DFT results

| formula | space group | functional | other spins edge below the valence band top [eV] | other spins edge above the conduction band bottom [eV] |
|---|---|---|---|---|
| LuCm3V4O16 | No. 21 | DFT-r2SCAN | 0.17 | 0.05 |
| PaPuV2O8 | No. 1 | r²SCAN+U | 2.02 | 0.86 |
| YVF6 | Fm-3m | r²SCAN+U | 3.41 | 1.21 |
| CrTaMoO6 | No. 15 | r²SCAN+U | 1.65 | 0.82 |
| BiV5O10 | C2/m | r²SCAN+U | 0.22 | 1.03 |
| Li4PdIrO6 | No. 5 | DFT-r2SCAN | 0.22 | 0.67 |
| RePOCl8 | No. 62 | r²SCAN+rVV10 | 1.03 | 0.72 |
| C16H20MnN10O4S2 | No. 2 | r²SCAN+rVV10 | 1.18 | 0.02 |